An In atom (neighbours O at 2.09, 2.10 and 2.15 Å; H at 1.75 Å; nearest metal Ga at 3.05 Å; 1.75 Å from the defect) at an O vacancy holding one H (charge 0; as H on metal; the missing O was bonded to 2 In and 2 Zn; nearest metals In at 2.1 Å, Zn at 2.4 Å, In at 2.4 Å, Zn at 2.6 Å and Ga at 4.1 Å) in low-density non-crystalline InGaZnO4 (mass density 5.24 g/cm³) was studied in HSE06 on r2SCAN geometries (remark: not checked against measurements; a learned potential made the glass; this method's Ga and In couplings were 30 to 70% too small in two measured radicals; the isotropic part lacks core polarization; this form is never the stable one in HSE06), where its ¹¹⁵In isotropic hyperfine coupling constant equals 847 MHz, its ¹¹⁵In hyperfine interaction along the principal axis of weakest coupling equals 828 MHz, its intermediate-magnitude principal value of the ¹¹⁵In hyperfine tensor equals 829 MHz and its ¹¹⁵In hyperfine coupling tensor principal component (largest in magnitude) equals 885 MHz.

Within r2SCAN with HSE06 band edges, interstitial Mo in wurtzite BeO [P63mc] (remark: a lower state may be missing; a further charge may be stable) is found to have a q_min (lowest stable charge state) of -4 e.

Within transition-state theory on HSE06-D3(BJ)//r2SCAN+rVV10 with a ωB97M-V cluster correction, the reaction N-SiH3* + NH2 → N-SiH2* + NH3 (hydrogen abstraction by a radical; following N-H* + SiH3(NiPr2) → N-SiH3* + HNiPr2; the grafted Si is bonded to one NH of the surface) on β-Si3N4(0001) with 6.0 NH2 and 6.0 NH per nm² (1.50 nm² cell) (remark: not checked against measurements) is found to have a log10 of the reaction rate per free site (s⁻¹) from the gas phase at 1 Torr and 100 °C of 2.4, a log10 of the reaction rate per free site (s⁻¹) from the gas phase at 1 Torr and 200 °C of 2.6, a log10 of the reaction rate per free site (s⁻¹) from the gas phase at 1 Torr and 300 °C of 2.7 and a log10 of the reaction rate per free site (s⁻¹) from the gas phase at 1 Torr and 400 °C of 2.8.

An O atom (bonded to 3 Zn; to 4 Zn without the defect; 2.60 Å from the defect) at interstitial H (charge +1; as a hydroxyl; nearest metals Zn at 2.3 Å, Zn at 2.4 Å, Zn at 2.4 Å, Zn at 2.5 Å and Zn at 2.9 Å) in amorphous In-Zn oxide (In:Zn = 1:5) was studied in HSE06 on r2SCAN geometries (remark: such values missed their lab check; a learned potential made the glass; includes a lasting rearrangement of the glass), where its nuclear quadrupole coupling constant C_Q of ¹⁷O equals -2.53 MHz.

A C atom (in C4F6; bonded to 2 C and F) of reacted hexafluorobutadiene (inserted into a surface Si-O bond) on dried amorphous SiO2, with strained, exposed Si and 1.4 free OH per nm² (coverage 0.69 per nm²) was studied in r2SCAN ΔSCF on r2SCAN+rVV10 geometries (remark: not checked against measurements; one small patch, and a learned potential made the glass; the surface is metastable, as it has a lower form; other products may be lower), where its core-level C 1s binding-energy shift (relative to C bonded to 2 C and F in gaseous C4F6) equals -0.81 eV, its initial-state part of the C 1s shift (relative to C bonded to 2 C and F in gaseous C4F6) equals -0.03 eV and its final-state (screening) part of the C 1s shift (relative to C bonded to 2 C and F in gaseous C4F6) equals -0.78 eV.

Within HSE06-D3(BJ)//r2SCAN+rVV10, the reaction O-H* + MoO2Cl2 → O-MoO2Cl* + HCl at a full inhibitor layer of butanoic acid (bound by nPrCOOH + OH* → C4H7O2* + H2O; 4.5 per nm²) on amorphous Al2O3 with 7.2 OH/nm² (surface cell area 1.11 nm²) (remark: not checked against measurements; one patch of a glass that a learned potential made; the slab has a lower form) is found to have a net reaction energy with reactants and products at infinite separation of 1.38 eV.

Within PBEsol on HSE06 geometries, interstitial technetium in c-elemental silicon (charge -1, spin 1, about Td symmetry, nucleus: Si with 4 Si at 2.36 Å, 6.08 Å from the atom with the most spin, mean of 24 alike) (remark: sensitive to the k-mesh) is found to have a Voronoi spin population of the atom of 0.007 electrons.

Within harmonic transition-state theory on optB88-vdW//rev-vdW-DF2, Cp ligand loss from Al(N(CH3)2)2(Cp)* to give Al(N(CH3)2)2* and adsorbed Cp on the Al/Co-terminated (110) surface of CoAl (remark: the same calculation in rev-vdW-DF2 missed its lab check on barriers) is found to have a 300 °C reverse rate constant per site at unit coverages, log10(k/s⁻¹) of 8.0 and a log10 of the reaction probability per gas-surface collision at 300 °C of 0.0.

A C atom (bonded to H and 2 C, and to Mo of the surface; C-C 1.43 to 1.45 Å, C-surface Mo 2.53 Å; one of 3 alike) of intact adsorbed benzaldehyde on Mo(110) (clean surface) (at a coverage of 0.89/nm²) was studied in r2SCAN on r2SCAN+rVV10 geometries, where its Q_Bader of C (ground state) equals -0.22 e, its final-state Bader charge of C, including the core-hole charge equals -1.24 e, its Bader electrons gained by the adsorbate upon core-hole creation (overestimates the charge transfer) equals 0.83 and its initial-state C 1s CLS range over like atoms (max − min) equals 0.09 eV.

Within r2SCAN+rVV10 + transition-state theory with a kT/h prefactor, a silicon dangling bond backed by two Si and one O near the interface of SiO2 on Si0.75Ge0.25(001) biaxially strained to Si (0.7 Å into the Si0.75Ge0.25 from interface 2, total charge 0, reaction: Si-H + HF → Si-F + H2) (remark: one path at one site in one model; an end point may not be fully relaxed; the products have a lower arrangement; not checked against measurements) is found to have a log10 kr (s⁻¹, ZPE-corrected, T = 125 °C) of -5.2 and a log10 kr (s⁻¹, ZPE-corrected, T = 400 °C) of 2.4.

Within a collision-limit estimate on ωB97M-V//PBE0-D3(BJ), the gas-phase reaction Al(NH2)3 → Al(NH2)2 + NH2 (remark: not checked against measurements; a structure keeps a stray imaginary mode) is found to have a maximum possible log10 k∞ at 200 °C, k∞ in s⁻¹ of -32.1, a maximum possible log10 k∞ at 300 °C, k∞ in s⁻¹ of -23.3 and a maximum possible log10 k∞ at 400 °C, k∞ in s⁻¹ of -17.1.

NH2* → NH* + H* on the Si/Ti-terminated C54-TiSi2(131) surface (lattice parameters a < b < c) was studied in optB88-vdW//rev-vdW-DF2 (remark: not checked against measurements), where its reaction energy with each species adsorbed separately equals -0.40 eV.

Within HSE, interstitial H in amorphous In-Ga-Zn oxide (In:Ga:Zn = 1:2:1) (171-atom sample no. 4) (remark: a learned potential made the glass; the activation energy is too high, to judge by measurements) is found to have a long-range migration barrier from the lowest-energy site, charge state +1 of 1.49 eV.

the reaction 1/2 [RhCl(PF3)2]2(g) + 1/2 H2(g) → Rh(s) + 2 PF3(g) + HCl(g) was studied in rev-vdW-DF2 (remark: this method missed its lab check, putting depositions too far uphill), where its ΔE_elec of reaction equals 1.05 eV, its ΔG_rxn (200 °C, each gas at 1 bar) equals -0.63 eV, its ΔG_rxn (300 °C, each gas at 1 bar) equals -0.95 eV and its ΔG_rxn (400 °C, each gas at 1 bar) equals -1.26 eV.

Within r²SCAN, an O atom (neighbours Ga at 1.80 Å (which has 4 O), Zn at 1.93 Å (4 O), Zn at 1.99 Å (4 O); 3.05 Å from the defect) at interstitial H (charge -1; as H on metal; nearest metals Ga at 1.6 Å, Zn at 2.0 Å, Zn at 2.1 Å, Zn at 3.2 Å and Zn at 3.3 Å) in amorphous In-Ga-Zn oxide (In:Ga:Zn = 1:3:6) (remark: not checked against measurements; a learned potential made the glass; usually not the lowest form at this charge; without the cell's charged background, about 0.2 eV higher per unit of positive charge; with the core hole its sign may differ) is found to have an initial-state O 1s core-level binding energy shift relative to the O average in the defect-free film of -0.51 eV and an O 1s BE shift (initial state only, same atom, defective minus pristine) of -1.12 eV.

The silicon self-interstitial in Mo5Si3 (pentamolybdenum trisilicide) [I4/mcm] was studied in r²SCAN, where its relaxation volume in a 192-site supercell equals 16.9 Å3 and its minimum interatomic distance between the defect atom and Si equals 2.10 Å.